Simulation summary

At the HSE06 level, TiS in No. 187 (r2SCAN-relaxed structure) shows a G/A (ballistic) across (0001) of 0.0646 ×10¹⁵ S/m², a G/A (ballistic) across (10-10) of 0.0758 ×10¹⁵ S/m², a G/A (ballistic) across (11-20) of 0.0764 ×10¹⁵ S/m² and a G/A (ballistic) across (10-11) of 0.0750 ×10¹⁵ S/m². According to r2SCAN, Nb2AlC MAX phase in P63/mmc (remark: not checked against measurements) has a G/A (ballistic) across (0001) of 0.258 ×10¹⁵ S/m², a G/A (ballistic) across (10-10) of 0.663 ×10¹⁵ S/m², a G/A (ballistic) across (11-20) of 0.673 ×10¹⁵ S/m², a G/A (ballistic) across (10-11) of 0.656 ×10¹⁵ S/m² and a mean ballistic G/A, averaged over all planes of 0.563 ×10¹⁵ S/m². According to r2SCAN, CsHgBr3 in Pm-3m (r2SCAN structure) (remark: without dispersion, so weakly bound layers or chains may lie too far apart) has a G/A (ballistic) across (001) of 0.0491 ×10¹⁵ S/m², a G/A (ballistic) across (110) of 0.0556 ×10¹⁵ S/m² and a G/A (ballistic) across (111) of 0.0564 ×10¹⁵ S/m². According to r2SCAN + SOC, C14 Laves phase CaCd2 (r2SCAN-relaxed structure) has a G/A (ballistic) across (0001) of 0.351 ×10¹⁵ S/m², a G/A (ballistic) across (10-10) of 0.378 ×10¹⁵ S/m², a G/A (ballistic) across (11-20) of 0.396 ×10¹⁵ S/m² and a G/A (ballistic) across (10-11) of 0.400 ×10¹⁵ S/m². According to LAK, α-W (r2SCAN-relaxed structure) has a G/A (ballistic) across (001) of 0.781 ×10¹⁵ S/m², a G/A (ballistic) across (110) of 0.698 ×10¹⁵ S/m² and a G/A (ballistic) across (111) of 0.736 ×10¹⁵ S/m². At the LAK level, SrGa2H2 in No. 164 (r2SCAN-relaxed structure) (remark: its Fermi surface is small, so slight doping could change this greatly) shows a G/A (ballistic) across (0001) of 0.0334 ×10¹⁵ S/m², a G/A (ballistic) across (10-10) of 0.0397 ×10¹⁵ S/m², a G/A (ballistic) across (11-20) of 0.0395 ×10¹⁵ S/m² and a G/A (ballistic) across (10-11) of 0.0374 ×10¹⁵ S/m². At the HSE06 level, alpha-Zr (r2SCAN-relaxed structure) shows a G/A (ballistic) across (0001) of 0.533 ×10¹⁵ S/m², a G/A (ballistic) across (10-10) of 0.461 ×10¹⁵ S/m², a G/A (ballistic) across (11-20) of 0.472 ×10¹⁵ S/m² and a G/A (ballistic) across (10-11) of 0.483 ×10¹⁵ S/m². At the r2SCAN + SOC level, LuPdGa2 in Cmcm (r2SCAN structure, axes a < c < b) shows a G/A (ballistic) across (111) of 0.514 ×10¹⁵ S/m². At the LAK level, NaTl-type LiZn in Fd-3m (r2SCAN structure) shows a G/A (ballistic) across (001) of 0.899 ×10¹⁵ S/m², a G/A (ballistic) across (110) of 0.874 ×10¹⁵ S/m² and a G/A (ballistic) across (111) of 0.903 ×10¹⁵ S/m². At the PBEsol level, Y2ReC2 in No. 62 (r2SCAN cell and atomic positions, with c > a > b) shows a G/A (ballistic) across (111) of 0.285 ×10¹⁵ S/m². At the r2SCAN level, Sr2Pd in No. 62 (r2SCAN cell and atomic positions, with c > a > b) shows a G/A (ballistic) across (001) of 0.189 ×10¹⁵ S/m², a G/A (ballistic) across (100) of 0.172 ×10¹⁵ S/m², a G/A (ballistic) across (010) of 0.154 ×10¹⁵ S/m², a G/A (ballistic) across (110) of 0.164 ×10¹⁵ S/m², a G/A (ballistic) across (101) of 0.181 ×10¹⁵ S/m² and a G/A (ballistic) across (011) of 0.168 ×10¹⁵ S/m². At the HSE06 level, CaZnPb in No. 194 (r2SCAN-relaxed structure) shows a G/A (ballistic) across (0001) of 0.0281 ×10¹⁵ S/m², a G/A (ballistic) across (10-10) of 0.0661 ×10¹⁵ S/m², a G/A (ballistic) across (11-20) of 0.0680 ×10¹⁵ S/m² and a G/A (ballistic) across (10-11) of 0.0613 ×10¹⁵ S/m².